DFT results

According to HSE06, tetragonal CaTiO3 (I4/mcm) (+2.4% uniaxial strain along [100]) has an electron effective mass m* of 0.79 mₑ.

At the r2SCAN level, In$_3$PAsSb (Pm) (ε_[100] = -3.6%, uniaxial) (remark: doubtful) shows an extinction coefficient κ (λ = 589 nm) of 0.988.

According to r2SCAN, Mg$_4$SSe$_2$Te (I$\bar{4}$2m) has a ΔE$_f$ of -1.40 eV per atom.

At the PBEsol level, MnZn$_3$Te$_2$Se$_2$ (Cmm2) (remark: not the ground state) shows a cell volume per atom of 24.8 A^3/atom.

At the PBEsol level, Co4Ga (I4/m) shows a lowest Γ-point phonon frequency excluding acoustic modes (imaginary reported as negative) of 174.7 cm-1.

According to r2SCAN, Ba$_3$SrZn$_2$O$_6$ (C2) has a theoretical lowest direct bandgap of 1.311 eV.

According to PET-OMat-S (machine-learned potential), Cu$_5$Li$_4$ (I4/mmm) has a C$_{44}$ of 34.62 GPa, a Poisson's ratio (Voigt–Reuss–Hill average) of 0.326, a longitudinal sound speed in the polycrystalline material of 4.296 km/s, a v$_t$ (polycrystal) of 2.182 km/s and a θ$_D$ from the mean sound velocity of 312.5 K.

According to v2-sregTM, CrNbO$_3$ (R$\bar{3}$c) has an electronic density of states near the Fermi level (within about 0.2 eV) of 0.568 states/eV per atom, a spin polarisation in the vicinity of the Fermi level of 69.69 % and a largest local magnetic moment (spin contribution) of 3.868 Bohr magnetons.